Computed values

Within DFT (PBE), ferroelectric TaLiO₃ [R3c, #161] is found to have a calculated widest gap near the Fermi level of 3.820 eV and a calculated gap between filled and empty levels of 3.820 eV. Experimentally, it has a band gap of 4.8 eV.
Within DFT-LDA, O(N) (next to 6 Y) in AlSc₂Y₂N₅ [R3m, #160] (substitution level 1/15) (remark: doubtful: it includes the strain energy of another functional's geometry) is found to have a substitution energy of -3.2 eV.
Within DFT (PBE), Sn substituting for Ga in In2GaAlO6 [R3] (1 in 4) is found to have a substitution energy of 1.8 eV.
Within GFN1-xTB (tight binding), Al4P2AsSb [Pmm2] is found to have a shear modulus (Hill average) of 28.23 GPa, a Young's modulus (Hill average) of 74.53 GPa, a highest zone-centre vibration of the computed cell of 409.2 cm⁻¹, a Poisson's ratio (Hill average) of 0.320, a Vickers hardness (empirical estimate) of 4.263 GPa and a longitudinal speed of sound in a polycrystal of 5.580 km/s.
The (001) surface of BaGeO3 [P212121] (6.4 Å film) was studied in LAK, where its electron affinity equals 1.3 eV.
BiZn [Pbca, #61] was studied in DFT-LDA, where its density of states within about 0.4 eV of the Fermi level equals 0.141 states/eV per atom.
NbPS [Immm, #71] was studied in r2SCAN meta-GGA, where its density of states within about 0.2 eV of the Fermi level equals 0.553 states/eV per atom.
TaMoSe3Te [P3m1] was studied in DFT-LDA (remark: doubtful), where its density of states within about 0.4 eV of the Fermi level equals 0.467 states/eV per atom.
Within DFT (PBEsol), CoCuLaGe₂(100) surface [I4̄m2, #119] (6.2 Å thick) is found to have a calculated band gap of 0.0 eV.
A 2D sheet of SnVSe₄ [P2/m, #10] (2 monolayers) was studied in PBE+D3(BJ), where its mean distance to the nearest neighbour equals 2.531 Å, its height between the outermost atoms equals 8.994 Å and its mean spacing of the layers equals 5.835 Å.
anatase-type SnO₂(100) surface (4.0 Å thick) was studied in HSE06@PBE, where its ionization potential equals 8.7 eV. In the lab, SnO2 (P42/mnm) shows an ionisation energy of 7.9 eV.
ordered Si₀.₂₅Ge₀.₇₅ [P4̄m2, #115] was studied in r2SCAN meta-GGA, where its lattice constant a equals 3.968 Å and its lattice constant c equals 5.601 Å.